Computed values

According to r2SCAN, CaGa4Ir2Ni (R-3m, rhombohedral) has a unscreened plasma energy of free electrons of 4.64 eV, a least unscreened plasma energy over polarisations of 2.15 eV, a lowest plasmon of 16.96 eV, a plasmonic quality −ε1/ε2 at 633 nm of 0.27, a sunlight absorbed by an opaque piece of 41 % and a daylight through a 10 nm film of 30 %.
At the r2SCAN level, Fe2Rh3Sr (P6/mmm, hexagonal) shows a unscreened plasma energy of free electrons of 3.65 eV, a least unscreened plasma energy over polarisations of 3.11 eV, a lowest plasmon of 9.03 eV, a plasmonic quality −ε1/ε2 at 633 nm of 0.15, a sunlight absorbed by an opaque piece of 37 % and a daylight through a 10 nm film of 16 %.
At the r2SCAN level, Hf2InP (R-3m, rhombohedral) shows a unscreened plasma energy of free electrons of 3.44 eV, a lowest plasmon of 15.08 eV, a sunlight absorbed by an opaque piece of 44 %, a daylight through a 10 nm film of 21 %, a width of hyperbolic range of 0.00 eV and a mean interband ε2 from 800 to 2500 nm of 34.
According to r2SCAN, Ir6Mg5Ti (Immm, orthorhombic) has a unscreened plasma energy of free electrons of 5.79 eV, a least unscreened plasma energy over polarisations of 4.86 eV, a lowest plasmon of 17.27 eV, a sunlight absorbed by an opaque piece of 35 %, a daylight through a 10 nm film of 27 % and a width of hyperbolic range of 0.00 eV.
At the r2SCAN level, ScZrFe2 (P4/mmm) shows a unscreened plasma energy of free electrons of 5.00 eV, a least unscreened plasma energy over polarisations of 4.82 eV, a lowest plasmon of 13.84 eV, a sunlight absorbed by an opaque piece of 44 %, a daylight through a 10 nm film of 27 % and a width of hyperbolic range of 0.00 eV.
According to r2SCAN, AgIn12La3 (P4/mmm, tetragonal) has a unscreened plasma energy of free electrons of 4.41 eV, a least unscreened plasma energy over polarisations of 3.44 eV, a lowest plasmon of 11.66 eV, a plasmonic quality −ε1/ε2 at 633 nm of 0.90, a sunlight absorbed by an opaque piece of 26 % and a daylight through a 10 nm film of 19 %.
At the r2SCAN level, Ag2Ga3Sr (Cmcm, orthorhombic) shows a unscreened plasma energy of free electrons of 3.08 eV, a least unscreened plasma energy over polarisations of 2.21 eV, a lowest plasmon of 12.17 eV, a plasmonic quality −ε1/ε2 at 633 nm of 0.08, a sunlight absorbed by an opaque piece of 37 % and a daylight through a 10 nm film of 15 %.
According to r2SCAN, As2LaRh (Cmcm, orthorhombic) has a unscreened plasma energy of free electrons of 4.00 eV, a least unscreened plasma energy over polarisations of 2.37 eV, a lowest plasmon of 15.42 eV, a sunlight absorbed by an opaque piece of 47 %, a daylight through a 10 nm film of 29 % and a width of hyperbolic range of 0.00 eV.
At the r2SCAN level, Al6NiRu5 (Immm, orthorhombic) shows a unscreened plasma energy of free electrons of 5.15 eV, a least unscreened plasma energy over polarisations of 4.62 eV, a lowest plasmon of 23.16 eV, a sunlight absorbed by an opaque piece of 40 %, a daylight through a 10 nm film of 40 % and a width of hyperbolic range of 0.00 eV.
According to r2SCAN, SrAg6Ge2 (P4/mmm) has a unscreened plasma energy of free electrons of 5.33 eV, a plasmonic quality −ε1/ε2 at 633 nm of 0.47, a sunlight absorbed by an opaque piece of 36 %, a daylight through a 10 nm film of 29 %, a width of hyperbolic range of 0.00 eV and a mean interband ε2 from 800 to 2500 nm of 29.
At the r2SCAN level, In2La5Pt (Pbam, orthorhombic) shows a unscreened plasma energy of free electrons of 1.98 eV, a least unscreened plasma energy over polarisations of 1.80 eV, a lowest plasmon of 11.59 eV, a plasmonic quality −ε1/ε2 at 633 nm of 0.25, a sunlight absorbed by an opaque piece of 41 % and a daylight through a 10 nm film of 29 %.
At the r2SCAN level, La2YAu2 (P4/mbm) shows a unscreened plasma energy of free electrons of 2.66 eV, a least unscreened plasma energy over polarisations of 2.58 eV, a lowest plasmon of 11.77 eV, a plasmonic quality −ε1/ε2 at 633 nm of 0.83, a sunlight absorbed by an opaque piece of 36 % and a daylight through a 10 nm film of 38 %.
At the r2SCAN level, Fe4MgMo (F-43m, cubic) shows a unscreened plasma energy of free electrons of 3.20 eV, a lowest plasmon of 15.80 eV, a sunlight absorbed by an opaque piece of 39 %, a daylight through a 10 nm film of 14 % and a mean interband ε2 from 800 to 2500 nm of 48.
According to r2SCAN, Al2Pd8S (C2/m, monoclinic) has a unscreened plasma energy of free electrons of 3.57 eV, a least unscreened plasma energy over polarisations of 2.72 eV, a lowest plasmon of 16.30 eV, a plasmonic quality −ε1/ε2 at 633 nm of 0.02, a sunlight absorbed by an opaque piece of 43 % and a daylight through a 10 nm film of 26 %.
According to r2SCAN, Ba3BiPd8 (R3m, rhombohedral) has a unscreened plasma energy of free electrons of 2.02 eV, a least unscreened plasma energy over polarisations of 1.29 eV, a lowest plasmon of 22.99 eV, a sunlight absorbed by an opaque piece of 50 %, a daylight through a 10 nm film of 27 % and a width of hyperbolic range of 0.00 eV.
At the r2SCAN level, YPdCu4 (P-6m2) shows a unscreened plasma energy of free electrons of 5.17 eV, a least unscreened plasma energy over polarisations of 4.29 eV, a plasmonic quality −ε1/ε2 at 633 nm of 0.64, a sunlight absorbed by an opaque piece of 31 %, a daylight through a 10 nm film of 35 % and a width of hyperbolic range of 0.00 eV.
According to r2SCAN, DyInNi (P-62m, hexagonal) has a unscreened plasma energy of free electrons of 3.74 eV, a least unscreened plasma energy over polarisations of 3.04 eV, a lowest plasmon of 13.91 eV, a sunlight absorbed by an opaque piece of 44 %, a daylight through a 10 nm film of 22 % and a width of hyperbolic range of 0.00 eV.
At the r2SCAN level, Ca2GaN (P2_1/m, monoclinic) shows a unscreened plasma energy of free electrons of 3.72 eV, a least unscreened plasma energy over polarisations of 0.47 eV, a lowest plasmon of 11.03 eV, a sunlight absorbed by an opaque piece of 57 %, a daylight through a 10 nm film of 59 % and a width of hyperbolic range of 1.66 eV.
According to r2SCAN, PtRh (P4/mmm, tetragonal) has a unscreened plasma energy of free electrons of 9.10 eV, a least unscreened plasma energy over polarisations of 8.98 eV, a plasmonic quality −ε1/ε2 at 633 nm of 1.1, a sunlight absorbed by an opaque piece of 17 %, a daylight through a 10 nm film of 13 % and a width of hyperbolic range of 0.00 eV.
At the r2SCAN level, Ag2Au6Sb (C2/m) shows a unscreened plasma energy of free electrons of 5.76 eV, a plasmonic quality −ε1/ε2 at 633 nm of 1.0, a sunlight absorbed by an opaque piece of 28 %, a daylight through a 10 nm film of 29 %, a width of hyperbolic range of 0.00 eV and a mean interband ε2 from 800 to 2500 nm of 49.
At the r2SCAN level, Ba3InZn2 (P4/mmm, tetragonal) shows a unscreened plasma energy of free electrons of 4.15 eV, a least unscreened plasma energy over polarisations of 3.83 eV, a lowest plasmon of 8.58 eV, a plasmonic quality −ε1/ε2 at 633 nm of 0.52, a sunlight absorbed by an opaque piece of 36 % and a daylight through a 10 nm film of 35 %.
At the r2SCAN level, PrNiGa2 (Cmmm) shows a unscreened plasma energy of free electrons of 4.44 eV, a least unscreened plasma energy over polarisations of 2.34 eV, a lowest plasmon of 13.51 eV, a plasmonic quality −ε1/ε2 at 633 nm of 0.15, a sunlight absorbed by an opaque piece of 44 % and a daylight through a 10 nm film of 36 %.
At the r2SCAN level, Ca5Ge6Ni6 (Im-3m, cubic) shows a unscreened plasma energy of free electrons of 3.56 eV, a lowest plasmon of 14.61 eV, a sunlight absorbed by an opaque piece of 51 %, a daylight through a 10 nm film of 31 % and a mean interband ε2 from 800 to 2500 nm of 21.
According to r2SCAN, Ge2Li7 (Cmmm, orthorhombic) has a unscreened plasma energy of free electrons of 2.47 eV, a least unscreened plasma energy over polarisations of 1.21 eV, a lowest plasmon of 12.67 eV, an interband onset of 0.51 eV, a sunlight absorbed by an opaque piece of 53 % and a daylight through a 10 nm film of 22 %.
According to r2SCAN+rVV10, As2BiLa6Se3 (C2/m, monoclinic) has a unscreened plasma energy of free electrons of 3.36 eV, a least unscreened plasma energy over polarisations of 2.95 eV, a lowest plasmon of 1.36 eV, a width of clear window above plasmon of 0.30 eV, a sunlight absorbed by an opaque piece of 61 % and a daylight through a 10 nm film of 57 %.
At the r2SCAN level, Mo3NbTa4 (Pmmm, orthorhombic) shows a unscreened plasma energy of free electrons of 6.92 eV, a least unscreened plasma energy over polarisations of 6.27 eV, a lowest plasmon of 14.64 eV, a plasmonic quality −ε1/ε2 at 633 nm of 0.18, a sunlight absorbed by an opaque piece of 33 % and a daylight through a 10 nm film of 26 %.
According to r2SCAN, LaMg4Ag2 (Cmmm) has a unscreened plasma energy of free electrons of 5.53 eV, a least unscreened plasma energy over polarisations of 4.68 eV, a lowest plasmon of 10.40 eV, a plasmonic quality −ε1/ε2 at 633 nm of 1.1, a sunlight absorbed by an opaque piece of 26 % and a daylight through a 10 nm film of 34 %.
At the r2SCAN level, Ga5LaPd (P4/mmm, tetragonal) shows a unscreened plasma energy of free electrons of 5.57 eV, a least unscreened plasma energy over polarisations of 4.58 eV, a lowest plasmon of 13.57 eV, a plasmonic quality −ε1/ε2 at 633 nm of 0.35, a sunlight absorbed by an opaque piece of 33 % and a daylight through a 10 nm film of 17 %.
According to r2SCAN, Au5La5Ni2 (C2/m, monoclinic) has a unscreened plasma energy of free electrons of 3.06 eV, a least unscreened plasma energy over polarisations of 2.44 eV, a lowest plasmon of 11.55 eV, a plasmonic quality −ε1/ε2 at 633 nm of 0.35, a sunlight absorbed by an opaque piece of 39 % and a daylight through a 10 nm film of 30 %.
At the r2SCAN level, ScMgPtAu (F-43m) shows a unscreened plasma energy of free electrons of 7.10 eV, a lowest plasmon of 11.66 eV, a plasmonic quality −ε1/ε2 at 633 nm of 1.8, a sunlight absorbed by an opaque piece of 26 %, a daylight through a 10 nm film of 54 % and a mean interband ε2 from 800 to 2500 nm of 26.
At the r2SCAN level, Zr4TcZn3 (P4/mmm) shows a unscreened plasma energy of free electrons of 3.00 eV, a least unscreened plasma energy over polarisations of 2.02 eV, a lowest plasmon of 15.45 eV, a sunlight absorbed by an opaque piece of 46 %, a daylight through a 10 nm film of 18 % and a width of hyperbolic range of 0.00 eV.
At the r2SCAN level, Al2La2Sc (P4/mbm, tetragonal) shows a unscreened plasma energy of free electrons of 2.54 eV, a least unscreened plasma energy over polarisations of 2.46 eV, a lowest plasmon of 12.03 eV, a plasmonic quality −ε1/ε2 at 633 nm of 0.04, a sunlight absorbed by an opaque piece of 41 % and a daylight through a 10 nm film of 29 %.